- Sr2Pt4GaGe3 (space group P-4m2): r2SCAN meta-GGA size of the Ga NMR quadrupolar coupling C$_Q$ 10.7 MHz, highest pure quadrupole resonance frequency of gallium 5.33 MHz
- tetragonal Cu$_4$ZrY$_3$ (space group P4/mmm): r2SCAN meta-GGA electronic density of states at the Fermi level N(E$_F$) 0.54 per eV per atom
- orthorhombic PdBaGe$_2$ (space group Cmcm): r2SCAN meta-GGA reflectivity at 450 nm 38 %, reflectivity at 550 nm 43 %, reflectivity at 633 nm 50 %, reflectivity at 650 nm 50 %
- Ti3MnPd2Al3 (space group P-62m): r2SCAN meta-GGA size of the Mn NMR quadrupolar coupling C$_Q$ 8.25 MHz, highest pure quadrupole resonance frequency of manganese 2.48 MHz, EFG tensor eigenvalue V$_{zz}$ for Pd 1.84 ×10²¹ V/m², asymmetry parameter of the electric field gradient at Pd 0.00, size of the Pd NMR quadrupolar coupling C$_Q$ 29.4 MHz, highest pure quadrupole resonance frequency of palladium 8.82 MHz
- tetragonal Mg$_2$Cs$_2$SbAs (space group P4mm): r2SCAN+rVV10 effective mass of holes in the a–b plane 0.47 m0, m*$_h$,∥c 4.0 m0
- tetragonal CuNi$_5$ (space group P4/mmm): r2SCAN meta-GGA electronic density of states at the Fermi level N(E$_F$) 1.13 per eV per atom
- monoclinic MnLi$_3$TeO$_6$ (space group C2): r2SCAN+U magnetic moment per atom 0.00 μ_B/atom
- orthorhombic CeBaK$_2$S$_4$ (space group Imma): r2SCAN+rVV10 shifted to the HSE06 gap refractive index at 589 nm for light polarized along a 2.60, n (E ∥ b, λ = 589 nm) 2.29, refractive index n$_c$ at 589 nm 2.62